Simulation summary

At the transition-state theory on HSE06-D3(BJ)//r2SCAN+rVV10 level, bis(ethylcyclopentadienyl)ruthenium adsorbed on a full inhibitor layer of trimethoxy(phenyl)silane (bound by SiPh(OMe)3 + H* → SiC8H11O2* + CH4O; 2.1 per nm²), less one molecule per cell, on a-SiO2 slab with 4.1 surface OH per nm² (1.45 nm² of surface per supercell) (remark: not checked against measurements; one patch of a glass that a learned potential made; the reference layer relaxed to a lower form; the slab has a lower form; with estimated vibrations) shows an Arrhenius parameter Ea of molecular desorption at 250 °C of 0.94 eV, a lg(k_des/s⁻¹), molecular desorption, T = 150 °C of 7.0, a lg(k_des/s⁻¹), molecular desorption, T = 250 °C of 9.2 and a lg(k_des/s⁻¹), molecular desorption, T = 350 °C of 10.6.

At the r2SCAN+rVV10 level, one CH4 molecule in borophosphosilicate glass with three B and two P to 14 Si (modelled as Si28B6P4O75) (at one cell's bottleneck, in a ring of 5 Si, 1 B, 1 P and 7 O atoms, centred 1.93 Å from the nearest atom of the undisturbed glass, closest contact H to O 2.10 Å, at the transition state) (remark: the glass is a bond-switching model) shows a 7th highest guest harmonic frequency in the frozen-host approximation of 1370 cm-1, a 8th highest guest harmonic frequency in the frozen-host approximation of 1350 cm-1, a 9th highest guest harmonic frequency in the frozen-host approximation of 1330 cm-1, a 10th highest guest harmonic frequency in the frozen-host approximation of 520 cm-1, a 11th highest guest harmonic frequency in the frozen-host approximation of 420 cm-1 and a 12th highest guest harmonic frequency in the frozen-host approximation of 360 cm-1.

At the B2GP-PLYP-D3(BJ)//ωB97X-D3(BJ) level, gaseous Ir(PH3) (name: (phosphine)iridium) (remark: not checked against measurements) shows an ionization energy without geometry relaxation of 7.61 eV, an ionization energy (adiabatic) of 7.49 eV and an electron affinity at the fixed neutral geometry of 0.54 eV.

At the r2SCAN on r2SCAN+rVV10 geometries level, a surface Ru atom (bonded to O and 9 Ru, and to N of the adsorbate; 1.1 Å below the adsorbate-free surface's top heavy atom; one of 2 alike) beside adsorbed atomic N on Ru(0001), with a quarter layer of O in hcp hollows (2×2) (coverage 0.99 per nm²) shows an initial-state Bader charge of Ru (no core hole) of 0.44 e and a final-state Bader charge of Ru, including the core-hole charge of 0.10 e.

At the binary-encounter-Bethe (BEB) theory on Hartree-Fock orbitals with an ωB97M-V threshold level, gaseous GeCl2(PMe3) (name: dichloro(trimethylphosphine)germanium) (remark: not checked against measurements) shows a total electron impact ionisation cross-section at 10 eV of 0.465 Å², a total electron impact ionisation cross-section at 12 eV of 1.31 Å², a total electron impact ionisation cross-section at 15 eV of 3.83 Å², a total electron impact ionisation cross-section at 20 eV of 8.77 Å², a total electron impact ionisation cross-section at 30 eV of 15.7 Å² and a total electron impact ionisation cross-section at 50 eV of 21.0 Å².

According to HSE06 hybrid DFT, an O vacancy near the interface of HfO2/SiO2 on Si(110) (3.5 Å into the amorphous HfO2 from interface 2, the first interface of SiO2 with HfO2, at a site bonded to 3 Hf, Fermi level at the VBM of Si, against O2 molecules) (remark: one site in one model; a nearby site is lower; a lower state of another sort isn't counted; not checked against measurements) has an E_form(q = 0) of 6.50 eV.

At the r2SCAN meta-GGA level, an O atom (bonded to 2 In and 1 Ga; 3.91 Å from the defect) at an O vacancy (charge +2; the missing O was bonded to 2 In, 1 Ga and 1 Zn; nearest metals In at 2.4 Å, In at 2.5 Å, Zn at 2.5 Å, Ga at 2.9 Å and Ga at 3.4 Å) in non-crystalline InGaZnO4 formed by cooling at 3 kelvin per picosecond (remark: not checked against measurements; a learned potential made the glass; without the cell's charged background, about 0.2 eV higher per unit of positive charge; with the core hole its sign may differ) shows an initial-state O 1s core-level shift (CLS) from the mean O binding energy in the defect-free film of 0.07 eV and an initial-state O 1s core-level binding energy shift relative to the same atom in the defect-free structure of 0.26 eV.

At the ωB97X-D3(BJ) level, the gas-phase reaction InF3 + HCOOH → In(HCOO)F2 + HF shows an entropy of activation at 298 K with respect to the free reactants (singlet channel, 1 bar standard state) of -156.6 J/(mol K) and a ΔZPE‡ (singlet, relative to separated reactants) of 1.2 kJ mol⁻¹.

According to ωB97M-V//ωB97X-D3(BJ), I atom elimination from HfCl3I upon gas-phase electron capture to leave the HfCl3⁻ anion (remark: not checked against measurements) has a 0 K thermochemical threshold energy of 2.26 eV.

At the ωB97M-V//r2SCAN+rVV10 level, NF3 adsorbed on Si0.5Ge0.5(100)-(2×1), with one Cl on each dimer atom (coverage 0.82 per nm², reacted: split into NF (on Ge and Si), F (on Si) and F (on Ge), 2 F-N bonds opened) (remark: not checked against measurements; one random arrangement of the alloy; other products may be lower) shows a reaction energy for chemisorption from the gas, with reaction at the surface (negative = exothermic) of -5.54 eV.

At the RPBE level, the bcc Ta Σ11[1-10](113) symmetric tilt GB (remark: the same calculation in r2SCAN missed its lab check) shows a specific grain boundary energy of 1.264 J m-2.

According to harmonic transition-state theory on RPBE//rev-vdW-DF2, the surface reaction between MoO2Cl2* and AlH3* giving AlH3Cl* and MoO2Cl* on molybdenum (110) (remark: a bond is so stretched that an adsorbate may be little more than its pieces; only an estimate, as no saddle converged) has a log10 kb (s⁻¹ per site, unit coverages) at 300 °C of -4.3.

According to LC-ωPBE-D3(BJ)/SMD//B3LYP-D4, the aqueous cleavage of the Si-N bond of Si(OSiH3)2(OH)-NHSiH3 (a cluster model of silicon oxynitride) by OH⁻ (3 further explicit waters, etchant at 1 mol/L, associative path) (remark: this method missed its lab check) has a free energy of the pre-reaction complex with respect to the isolated reactants at 25 °C of -4.1 kJ mol⁻¹, a Gibbs free energy difference ΔG at 25 °C of transition state 1 (Si-O formation accompanied by H transfer) with respect to the sum of the isolated reactants of 43.9 kJ mol⁻¹, a ΔG for forming the first intermediate, an adduct, from the separate reactants at 25 °C of 4.7 kJ mol⁻¹, a TS2 free energy referenced to the free reactants (H-transfer step, T = 25 °C) of 41.9 kJ mol⁻¹, a G(INT2, adduct) − G(separated reactants) at 25 °C of 33.9 kJ mol⁻¹ and a Gibbs free energy change from the separated reactants to the product complex at 25 °C of -38.6 kJ mol⁻¹.

At the r2SCAN+rVV10 level, a slab model of the orthorhombic Pca21 ZrO2 (010) surface (free-standing, 8 cation layers) (polar axis along c, in-plane lattice parameters relaxed, areas refer to the as-cut cell, clean surfaces) (remark: not checked against measurements) shows a mean cation–anion bond length in cation layer 1 (numbered from the surface, average of the two faces) of 2.087 Å, a mean cation–anion bond length in cation layer 2 (numbered from the surface, average of the two faces) of 2.147 Å, a mean cation–anion bond length in cation layer 3 (numbered from the surface, average of the two faces) of 2.155 Å and a mean cation–anion bond length in cation layer 4 (numbered from the surface, average of the two faces) of 2.150 Å.

At the PBE0-D3(BJ)//ωB97X-D3(BJ) level, gaseous RhI3 (name: rhodium triiodide) (remark: not checked against measurements; a ground state's spin is unsure; probably a little low, as the bonds to iodine come out too short) shows an electron affinity at the fixed neutral geometry of 2.84 eV.

At the LC-ωPBE-D3(BJ)/SMD//B3LYP-D4 level, acid hydrolysis of the Ga–As bond in the GaAs cluster model Ga(OH)2(H2O)-AsH2 by aqueous H3O⁺ (1 further explicit water, etchant at 1 mol/L, hydrolysis) (remark: this method missed its lab check; the change with temperature is unreliable; the metal has fewer neighbors than in many solids, so may react far more easily than its film; the metal may hold too few waters; with so few waters the separated reactants lie too high, so the etchant seems too reactive; ωB97M-V's barriers on metals are below measured ones) shows a lg(k/s⁻¹) per bond from Eyring theory at 80 °C and c(etchant) = 1 mol/L of 4.9 and a lg(k/s⁻¹) per bond from Eyring theory at 160 °C and c(etchant) = 1 mol/L of 6.0.

According to ωB97X-D3(BJ), gaseous WF⁺ (quintet, cation of: tungsten monofluoride) has a W–F distance of 1.793 Å.

At the transition-state theory on r2SCAN-D4//PBE0-D3(BJ) level, the gas-phase reaction TaF4(OiPr) → TaF4(OH) + propene (remark: not checked against measurements) shows a log10(k∞/s⁻¹) at 200 °C of -5.9, a log10(k∞/s⁻¹) at 300 °C of -2.6 and a log10(k∞/s⁻¹) at 400 °C of -0.2.

According to rev-vdW-DF2, the reaction SiBr2* → SiBr* + Br* on Si-terminated hexagonal MoSi2(10-11) has a Br-Si bond length in the transition state (breaking bond) of 2.45 Å, an imaginary frequency of the transition state (magnitude, rigid slab) of 13 cm-1, a Bader charge on the adsorbate in the transition state (net) of -0.36 e and a ZPVE correction to the forward barrier height of -0.01 eV.

According to r2SCAN ΔSCF, a Ga atom (neighbours O at 1.84, 1.85, 1.90 and 1.90 Å; nearest metal In at 3.07 Å) in amorphous indium gallium zinc oxide with an atomic ratio of In:Ga:Zn = 4:2:3 (defect-free quenched configuration #3) (remark: not checked against measurements; a learned potential made the glass) has a gallium 2p core-level binding energy minus its mean value in the film without defects of -0.08 eV.

At the RPBE level, F-doped Cu Σ5 (310)[001] symmetric tilt grain boundary (fcc) (one solute per 0.81 nm² of boundary area) (remark: the same calculation in r2SCAN missed its lab check) shows an energy change on moving the solute from a substitutional site in bulk Cu to the most stable segregation site of -0.94 eV.

At the DFT (PBEsol) level, Si substituting for Ti at the coincidence interface of C54 TiSi2(001) with Ta-terminated WC-type TaN(0001) (one antisite atom per 1.38 nm², matched at 7:19 surface cells, rotated by 4.2°, TaN strained by -1.2% and -1.8%, with a the shortest axis and c the longest) (remark: the same calculation in r2SCAN missed its lab check; an idealized interface, with no sites tried inside the TaN; the conductor would break within itself first) shows a work-of-separation change per antisite atom, Rice–Wang, TiSi2 fracture surface (embrittling if negative) of -0.08 eV.

According to r2SCAN+rVV10, Ge on Se's site in free-standing monolayer GeSe (puckered) (remark: the same atoms are lower as another defect; such values missed their lab check) has a (0/+1) level relative to the valence band maximum of -0.17 eV, a (0/+1) level's depth below the conduction band minimum of 1.78 eV, an absolute (+1/0) transition level (vacuum level = 0) of -5.16 eV, a (-1/0) level relative to the valence band maximum of 1.04 eV, a (-1/0) level's depth below the conduction band minimum of 0.56 eV and an absolute (0/-1) transition level (vacuum level = 0) of -3.94 eV.

According to optB88-vdW//rev-vdW-DF2, CH3C(C)(CH2)NH2(ads) on β-Mo2N(001) (Mo/N-term.) (remark: the same calculation in rev-vdW-DF2 missed its lab check) has a ΔEf (vs. CH4(g), NH3(g), H2(g)) of 2.14 eV.

According to rev-vdW-DF2, a layer of adsorbed CH3CH(CH2)CH3 on aluminum-terminated Al3Ti (110) (slab area 1.4 × 10⁻¹⁴ cm² per cell) (remark: not checked against measurements) has a mean energy of formation per adsorbate from CH4(g) and H2(g) at 0.7 per nm² of 2.29 eV, a mean energy of formation per adsorbate from CH4(g) and H2(g) at 2.9 per nm² of 2.17 eV, a mean energy of formation per adsorbate from CH4(g) and H2(g) at 3.6 per nm² of 2.18 eV, a mean energy of formation per adsorbate from CH4(g) and H2(g) at 4.3 per nm² of 2.19 eV, a mean energy of formation per adsorbate from CH4(g) and H2(g) at 5.0 per nm² of 2.47 eV and a mean energy of formation per adsorbate from CH4(g) and H2(g) at 5.7 per nm² of 2.78 eV.

According to ωB97M-V//ωB97X-D3(BJ), the gas-phase dissociative electron attachment e⁻ + AlHI2 → AlI2⁻ + H (remark: not checked against measurements) has a 0 K thermochemical threshold energy of 0.67 eV.

According to scalar-relativistic Hartree-Fock, the Ar + In system (two neutral atoms in free space) (lowest potential curve found, separated-atom asymptote set to zero) (remark: not checked against measurements) has an interatomic potential energy U(r) at r = 2 Å of 4.509 eV, an interatomic potential energy U(r) at r = 2.2 Å of 2.469 eV, an interatomic potential energy U(r) at r = 2.4 Å of 1.400 eV, an interatomic potential energy U(r) at r = 2.6 Å of 0.812 eV, an interatomic potential energy U(r) at r = 2.8 Å of 0.476 eV and an interatomic potential energy U(r) at r = 3 Å of 0.279 eV.

According to transition-state theory on r2SCAN+rVV10 with PBEsol's prefactor, an isolated Cu adatom on one Ag layer pseudomorphic with Pt(111) (remark: not checked against measurements; the slab's magnetism may be an artefact; the added element's arrangement is assumed; only a scale, as the barrier is under 3 kT) has a surface-diffusion hop rate per path, lowest-barrier direction, 100 °C of 1.7e+11 s⁻¹, a surface-diffusion hop rate per path, lowest-barrier direction, 250 °C of 3.5e+11 s⁻¹ and a surface-diffusion hop rate per path, lowest-barrier direction, 400 °C of 5.1e+11 s⁻¹.

According to one-shot HSE06 on r2SCAN+rVV10 orbitals and geometries, a slab model of the monoclinic HfO2 (010) surface (P21/c, free-standing, 6 cation layers) (1 O per face in a 26 Å² surface unit cell, each replaced with 2 F) (remark: this method missed its lab check; the k-mesh can miss a band edge) has an E_vac − E_VBM(bulk) averaged over both surfaces of 9.05 eV.

According to RPBE//r2SCAN+rVV10, tris(tert-butoxy)(hydroxy)silane adsorbed on pristine W(110) (1.13 nm² of surface per supercell) (remark: not checked against measurements; crowded by its periodic images; the adsorbed molecule has a nearly broken bond) has a non-dissociative adsorption energy (negative if bound) of 1.51 eV.

At the r2SCAN+rVV10 level, one Ca atom on free-standing pristine monolayer 1H-MoS2 (where it lands) shows a Bader partial charge of calcium of 1.26 e, a shortest Ca-S distance of 2.71 Å and a shortest Ca-Mo distance of 3.48 Å.

At the scalar-relativistic LDA level, the Ti + Zn system (two neutral atoms in free space) (b = 0 trajectory on the lowest electronic state found, as a function of relative translational energy) (remark: not checked against measurements) shows a minimum approach distance at an energy of 1 eV of 1.908 Å, a minimum approach distance at an energy of 3 eV of 1.743 Å, a minimum approach distance at an energy of 10 eV of 1.488 Å, a minimum approach distance at an energy of 30 eV of 1.228 Å, a minimum approach distance at an energy of 100 eV of 0.959 Å and a minimum approach distance at an energy of 300 eV of 0.725 Å.